DFT results

2H-tungsten(IV) selenide in P6₃/mmc, complex of a vacancy on the Se sublattice and H at an interstitial site (V_{Se}–Hᵢ) by r²SCAN → E(0/1+) - E_VBM 0.28 eV, E(1−/0) - E_VBM 0.81 eV
Mg2(BO3)F in Pnma, F vacancy by r2SCAN with HSE06 band edges (remark: further charges may be stable) → E(0/1+) - E_VBM 4.22 eV, E_CBM - E(0/1+) 2.32 eV, E(1−/0) - E_VBM 5.20 eV, E_CBM - E(1−/0) 1.34 eV